Computed values

The (001) facet of titanium tantalum silicide TiTa2Si6 (C222) was studied in DFT-r2SCAN, where its adsorption energy of whole H2 in r2SCAN equals -0.58 eV.

Within DFT-r2SCAN, Ta4Ni7Al4 intermetallic (P-43m) is found to have a magnetic moment of 0.00 μB/atom.

C4Hf3N4TaZr4 (P6_3/mmc) was studied in DFT-r2SCAN, where its formation energy equals -1.48 eV/atom.

B2MoO6 (P-1) was studied in DFT-r2SCAN, where its bulk modulus equals 31 GPa.

Within r2SCAN+rVV10, the CdMgSb2Sr2Te (01-15) surface (R3m) is found to have a surface energy of 0.48 J/m2.

the sodium lanthanum tantalum oxide NaLaTa2O7 (Imma) was studied in DFT-PBEsol, where its calculated band gap equals 1.97 eV.

Within DFT-HSE06, Eu3ClF6 (P63/m) is found to have a calculated band gap of 0.00 eV.

Within r2SCANh, IrK7LaO24Ta7 (R3m) is found to have a calculated band gap of 1.80 eV.

BeCu12Hg5In12S30 (Cm) was studied in r2SCANh, where its volume equals 21.6 Å³/atom.

Within DFT-r2SCAN, Mg2TaRu intermetallic (P4/nmm) is found to have a density of 7.56 g/cm³, an energy above competing phases of -12 meV/atom, a cohesive energy of 4.68 eV/atom and a states at Fermi level of 0.37 per eV per atom.

Within r2SCAN+rVV10, PbBi3Te6 (R-3m) is found to have a magnetic moment of 0.00 μB/atom.

Within r2SCAN+rVV10, the lithium cadmium vanadium selenide Li3Cd28VSe32 (P-43m) is found to have a magnetic moment of 0.00 μB/atom.